At the r2SCAN meta-GGA level, InGaB2As3Sb [Cm] shows a density of states within about 0.4 eV of the Fermi energy of 0.058 states/eV per atom, a maximum zone-centre vibrational frequency of the computational cell of 603.1 1/cm and an enthalpy of mixing ΔH_mix from the Cm end members In₂B₂As₃Sb and Ga₂B₂As₃Sb of -7.285 meV atom⁻¹.
According to r2SCAN meta-GGA, Rh3Al [P4/mbm] has a density of states within about 0.4 eV of the Fermi energy of 0.797 states/eV per atom.
At the DFT-LDA level, Ir1 Ru1 Sr4 [P4/mmm] shows a density of states within about 0.4 eV of the Fermi energy of 0.838 states/eV per atom.
At the DFT (PBEsol) level, Cu1 Mo1 Ni1 Ti3 [I4/mmm] shows a density of states within about 0.4 eV of the Fermi energy of 1.088 states/eV per atom and a maximum zone-centre vibrational frequency of the computational cell of 292.2 1/cm.
At the HSE12s+SOC level, Ir2In2Al [C2/m] shows a density of states within about 0.4 eV of the Fermi energy of 0.259 states/eV per atom.
At the r²SCAN+rVV10 level, Al1 In1 Mn2 [P4/mmm] shows a density of states within about 0.4 eV of the Fermi energy of 0.578 states/eV per atom, a spin polarisation near the Fermi level of -43.26 %, a maximum local spin moment of 3.591 μB and an enthalpy of mixing ΔH_mix from the P4/mmm end members MnAl and MnIn of 69.46 meV atom⁻¹.
At the r2SCAN meta-GGA level, In4Al2N3Sb3 [P3m1] shows a density of states within about 0.4 eV of the Fermi energy of 0.196 states/eV per atom.
According to DFT (PBEsol), Al3GaP2N2 [I4/mmm] has a density of states within about 0.4 eV of the Fermi energy of 0.256 states/eV per atom and a maximum zone-centre vibrational frequency of the computational cell of 521.7 1/cm.
According to LAK, Ba2 Ca1 Si6 [R-3] has a density of states within about 0.4 eV of the Fermi energy of 0.164 states/eV per atom.
According to rev-vdW-DF2, Al6 Co2 Ir1 Ti3 [Cmmm] has a density of states within about 0.4 eV of the Fermi energy of 0.715 states/eV per atom.
At the DFT (PBEsol) level, Rh6ZnGaSn4 [P6/mmm] (on the lattice of Co6ZnGaSn4) shows a density of states within about 0.4 eV of the Fermi energy of 0.571 states/eV per atom.
According to AM05, ruthenium aluminide [R-3m] has a density of states within about 0.4 eV of the Fermi energy of 0.777 states/eV per atom.
According to DFT (PBEsol), Ag8 Ge1 Sn3 [P1] has a density of states within about 0.4 eV of the Fermi energy of 0.327 states/eV per atom, a maximum zone-centre vibrational frequency of the computational cell of 145.7 1/cm and an enthalpy of mixing ΔH_mix from the C2/m end members Ag₂Sn and Ag₂Ge of 0.581 meV atom⁻¹.
According to BLYP, Ga1 In2 P3 Y6 [C2/m] has a density of states within about 0.4 eV of the Fermi energy of 0.525 states/eV per atom.
According to r2SCAN meta-GGA, Rh5 Sc1 [Cmmm] has a density of states within about 0.4 eV of the Fermi energy of 1.107 states/eV per atom and a maximum zone-centre vibrational frequency of the computational cell of 252.9 1/cm.
According to DFT (PBEsol), Ag1 Au1 Ca1 Ge2 [F222] has a density of states within about 0.4 eV of the Fermi energy of 0.309 states/eV per atom.
At the HISS level, Al1 C2 Ta2 Ti1 [P6₃/mmc] shows a density of states within about 0.4 eV of the Fermi energy of 0.224 states/eV per atom.
According to HSE06 hybrid DFT, C1 Ge3 Pb2 Si2 [Cm] has a density of states within about 0.4 eV of the Fermi energy of 0.082 states/eV per atom.
According to HSE06 hybrid DFT, B3 C1 Nb2 Ta2 W4 [Cm] has a density of states within about 0.4 eV of the Fermi energy of 0.296 states/eV per atom and an enthalpy of mixing ΔH_mix from the Pm end members TaNbW₂C₂ and TaNbW₂B₂ of -1.701 meV atom⁻¹.
According to r2SCAN meta-GGA, Hf1 In6 Mg2 Zr3 [I4mm] has a density of states within about 0.4 eV of the Fermi energy of 0.492 states/eV per atom and a maximum zone-centre vibrational frequency of the computational cell of 228.4 1/cm.
At the PBEsol+U level, Cd1 Gd1 Ge2 Ni1 [F222] shows a density of states within about 0.4 eV of the Fermi energy of 0.294 states/eV per atom, a spin polarisation near the Fermi level of 2.54 % and a maximum local spin moment of 6.924 μB.
According to HSE12s, Ag3 Ca2 In1 [Cm] has a density of states within about 0.4 eV of the Fermi energy of 0.445 states/eV per atom.
According to DFT-LDA, S3 Se7 Ti1 Zr4 [P3m1] has a density of states within about 0.4 eV of the Fermi energy of 0.214 states/eV per atom.
According to rVV10, Nb2 S3 Se1 [Cm] has a density of states within about 0.4 eV of the Fermi energy of 0.720 states/eV per atom and a maximum zone-centre vibrational frequency of the computational cell of 362.4 1/cm.
According to DFT (PBEsol), Cd2 Ru1 Ti3 [P4/mmm] has a density of states within about 0.4 eV of the Fermi energy of 0.930 states/eV per atom, a spin polarisation near the Fermi level of -5.01 %, a maximum zone-centre vibrational frequency of the computational cell of 293.4 1/cm and a maximum local spin moment of 0.542 μB.
At the HSE06 hybrid DFT level, Ba2LaPt3Sn3 [R32] shows a density of states within about 0.4 eV of the Fermi energy of 0.539 states/eV per atom and a maximum zone-centre vibrational frequency of the computational cell of 174.5 1/cm.
According to r2SCAN meta-GGA, Cr1 V1 [Pm-3m] has a density of states within about 0.4 eV of the Fermi energy of 1.044 states/eV per atom, a maximum zone-centre vibrational frequency of the computational cell of 324.8 1/cm and a mixing energy relative to V and Cr in the Im-3m structure of -83.36 meV atom⁻¹.
According to WC, Ge1 Sc2 Si1 [Pm] has a density of states within about 0.4 eV of the Fermi energy of 0.532 states/eV per atom.
According to r²SCAN+SOC, Au6In [C2/m] has a density of states within about 0.4 eV of the Fermi energy of 0.285 states/eV per atom.
At the optB88-vdW level, Pt5 S3 Se5 Te2 [P3m1] (under 4 GPa pressure) shows a density of states within about 0.4 eV of the Fermi energy of 0.294 states/eV per atom.
At the r2SCAN meta-GGA level, Si3CSn2 [Imm2] shows a density of states within about 0.4 eV of the Fermi energy of 0.188 states/eV per atom and a maximum zone-centre vibrational frequency of the computational cell of 499.9 1/cm.
According to optPBE-vdW, Cr1 Cu2 Fe1 Pd2 Pt2 [C222] (remark: not the ground state) has a density of states within about 0.4 eV of the Fermi energy of 0.781 states/eV per atom, a spin polarisation near the Fermi level of 15.46 %, a maximum local spin moment of 3.152 μB and an enthalpy of mixing ΔH_mix from the I-4m2 end members FePtPdCu and CrPtPdCu of 7.066 meV atom⁻¹.